Calculated properties

bare Mo(110), reaction C6H6N* + H2 → aniline + H* at a full inhibitor layer of aniline (bound by aniline → C6H6N* + ½ H2; 2.6 per nm²), 1.54 nm² cell, gas at 10 Pa / transition-state theory on optB88-vdW//r2SCAN+rVV10 (remark: r2SCAN+rVV10 missed its lab check on layers' densities and losses) / Arrhenius activation energy for product desorption into the gas phase at 250 °C 2.06 eV / log10(k_des/s⁻¹) of the gaseous product at 250 °C -0.2
Si dangling bond backed by two O and one Si near the SiO2/Si(001) interface (model 2), 0.9 Å into the amorphous SiO2 from interface 1, Fermi level at the VBM of Si, against H2 molecules / HISS (remark: one site in one model; a nearby site is lower; a lower state of another sort isn't counted; not checked against measurements) / ΔEf (q = 0) from the H-terminated site 1.55 eV / ΔEf (q = -1) from the H-terminated site 3.23 eV